rock-salt AlP in Fm-3m / r2SCAN / volume per atom 16.0 A^3/atom
YNiAl4Ge2 in R-3m, No. 166 / SevenNet-0 (machine-learned potential) / lowest optical phonon frequency at Γ (imaginary shown as negative) 66.21 cm^-1
A15 Nb3Al in Pm-3n / MS-B86bl / N(E) within ~0.4 eV of E_F 1.264 states/eV per atom
ordered Sn0.25Ge0.75O2 in C2, No. 5, Al(Ge) center (site 2 of 2), 1 in 6 / MVS / total spin moment m_s of the cell 1.001 μ_B / max. atomic spin moment m_s 0.285 μ_B
TaNi5 in P2/m, No. 10 / r2SCAN / unit cell dimension a 3.599 Å / unit cell dimension b 3.617 Å / c-axis lattice parameter 5.593 Å / density ρ 11.43 g/cm³ / mean distance to the closest neighbouring atom 2.492 Å / average distance between Ta and its 12 nearest neighbours 2.545 Å
(100)-oriented Mg3WRh4 surface in I4/mmm, No. 139, 4.3 Å film / HSE06 (remark: doubtful) / N(E) within ~0.2 eV of E_F 0.341 states/eV per atom
(311)-oriented L12 PtCu3 surface, 6.6 Å film / vdW-DF3-opt2 / work function Φ 5.13 eV
Sr5Ta2Sb2O15 in P3m1 / LDA (remark: doubtful: it includes the strain energy of another functional's geometry) / energy relative to the composition-weighted average of Sr5Ta4O15 and Sr5Sb4O15 in their P-3m1 forms -15.07 meV atom⁻¹
ordered FeGe0.5Si0.5 in P4/mmm, No. 123 / PET-OMat-S (machine-learned potential) (remark: without LO-TO splitting) / top zone-centre optical mode 414 cm^-1
(100)-oriented VPd surface in P4/nmm, No. 129, 4.6 Å film / PBEsol / surface energy σ 2.17 J m-2
IrPt7 in Fm-3m, No. 225, Ir(Pt)^{0} center (next to 2 Ir and 10 Pt), 32-atom cell, Pt-rich / r2SCAN (remark: doubtful) / defect formation enthalpy ΔH_f -0.26 eV
VCoSi in R-3m, Mn substituting for Co (next to 2 Si and 6 V), 25% Mn / SCAN+rVV10 / computed HOMO-LUMO gap 0.000 eV
(11-20)-oriented BaTlSb surface in P6_3mc, No. 186, 9.7 Å film / HSE06 / computed energy band gap 1.12 eV
Ti4MoC4 in I4/m, No. 87 / PBEsol / single-crystal elastic constant C33 452.4 GPa / single-crystal elastic constant C44 124.5 GPa / Poisson's ratio (Hill) 0.229 / longitudinal sound velocity v_l (polycrystalline) 8.855 km/s / transverse sound velocity v_t of the polycrystalline aggregate 5.252 km/s / Debye temperature Θ_D from the average sound velocity 780.9 K
Ba2CuP2O8, thin (001)-oriented layer, about 13 Å thick, with Se for the outermost O / HISS / net spin moment 0.08 μ_B/atom
Zr2Ni2GeSb in I-42d, No. 122 / SevenNet-l3i5 (machine-learned potential) / K_0 137 GPa